Computed values

1. Mg$_6$SiSn$_2$ in Immm, no. 71, negative charge carriers (e⁻): HSE06+SOC Seebeck coefficient at 600 K and a carrier concentration of 1e+18 cm⁻³ -187 uV/K, Seebeck coefficient at 600 K and a carrier concentration of 1e+19 cm⁻³ -360 uV/K, Seebeck coefficient at 600 K and a carrier concentration of 1e+20 cm⁻³ -228 uV/K, Seebeck coefficient at 600 K and a carrier concentration of 1e+21 cm⁻³ -75 uV/K
2. CaO$_6$TeTi in P312, no. 149, positive charge carriers (holes): r2SCAN+SOC (remark: The holes are so heavy that they may hop rather than move in bands, which the calculation assumes) Seebeck coefficient at 600 K and a carrier concentration of 1e+18 cm⁻³ 841 uV/K, Seebeck coefficient at 600 K and a carrier concentration of 1e+19 cm⁻³ 642 uV/K, Seebeck coefficient at 600 K and a carrier concentration of 1e+20 cm⁻³ 444 uV/K, Seebeck coefficient at 600 K and a carrier concentration of 1e+21 cm⁻³ 245 uV/K
3. AsRuV in F$\bar{4}$3m, no. 216, negative charge carriers (e⁻): HSE06+SOC Seebeck coefficient at 600 K and a carrier concentration of 1e+18 cm⁻³ -718 uV/K, Seebeck coefficient at 600 K and a carrier concentration of 1e+19 cm⁻³ -520 uV/K, Seebeck coefficient at 600 K and a carrier concentration of 1e+20 cm⁻³ -326 uV/K, Seebeck coefficient at 600 K and a carrier concentration of 1e+21 cm⁻³ -161 uV/K
4. CuPt-type As$_2$GaIn, positive charge carriers (holes): r2SCAN+SOC (remark: The undoped crystal's own electrons and holes change the coefficient by 10 μV/K or more up to 10¹⁸ per cm³ at 300 K, up to 10¹⁹ at 600 K and up to 10¹⁹ at 900 K, and the second set's often at heavier doping and lower temperature too. Those values, of which some even have their sign reversed, hang on the gap, and on giving electrons and holes the same relaxation time. r2SCAN usually makes a gap too narrow. HSE06 gives these bands a gap of 0.38 eV) Seebeck coefficient at 600 K and a carrier concentration of 1e+18 cm⁻³ -48 uV/K, Seebeck coefficient at 600 K and a carrier concentration of 1e+19 cm⁻³ 243 uV/K, Seebeck coefficient at 600 K and a carrier concentration of 1e+20 cm⁻³ 174 uV/K, Seebeck coefficient at 600 K and a carrier concentration of 1e+21 cm⁻³ 71 uV/K
5. GeMg$_2$N$_4$Ti in Pmn2$_1$, no. 31, negative charge carriers (e⁻): HSE06+SOC Seebeck coefficient at 600 K and a carrier concentration of 1e+18 cm⁻³ -631 uV/K, Seebeck coefficient at 600 K and a carrier concentration of 1e+19 cm⁻³ -433 uV/K, Seebeck coefficient at 600 K and a carrier concentration of 1e+20 cm⁻³ -240 uV/K, Seebeck coefficient at 600 K and a carrier concentration of 1e+21 cm⁻³ -90 uV/K
6. Ag$_2$In$_2$Se$_3$Te in C2, no. 5, negative charge carriers (e⁻): r2SCAN+SOC (remark: The undoped crystal's own electrons and holes change the coefficient by 10 μV/K or more up to 10¹⁸ per cm³ at 900 K, and the second set's often at heavier doping and lower temperature too. Those values hang on the gap, and on giving electrons and holes the same relaxation time. r2SCAN usually makes a gap too narrow. HSE06 gives these bands a gap of 0.85 eV) Seebeck coefficient at 600 K and a carrier concentration of 1e+18 cm⁻³ -245 uV/K, Seebeck coefficient at 600 K and a carrier concentration of 1e+19 cm⁻³ -105 uV/K
7. O$_3$SrZn$_2$ in Immm, no. 71, positive charge carriers (holes): HSE06+SOC Seebeck coefficient at 600 K and a carrier concentration of 1e+18 cm⁻³ 722 uV/K, Seebeck coefficient at 600 K and a carrier concentration of 1e+19 cm⁻³ 524 uV/K, Seebeck coefficient at 600 K and a carrier concentration of 1e+20 cm⁻³ 327 uV/K, Seebeck coefficient at 600 K and a carrier concentration of 1e+21 cm⁻³ 137 uV/K
8. SrZnO2 in P3121, electrons: r2SCAN+SOC Seebeck coefficient at 600 K and a carrier concentration of 1e+18 cm⁻³ -460 uV/K, Seebeck coefficient at 600 K and a carrier concentration of 1e+19 cm⁻³ -265 uV/K, Seebeck coefficient at 600 K and a carrier concentration of 1e+20 cm⁻³ -101 uV/K